First-principles data

r2SCAN+U run on Ti8O11 [Cm] finished: density = 4.45 g/cm³, energy above competing phases = 59 meV/atom, states at Fermi level = 0.12 per eV per atom
r2SCAN+U run on Sr₂MnInO₅ [Ima2] finished: density = 5.66 g/cm³, energy above competing phases = 34 meV/atom
r2SCAN+U run on Fe₂CrO₃F₃ [P-3] finished: density = 4.32 g/cm³, energy above competing phases = 58 meV/atom
r2SCAN+D4 run on beta-zirconium nitride chloride finished: density = 4.45 g/cm³, energy above competing phases = -189 meV/atom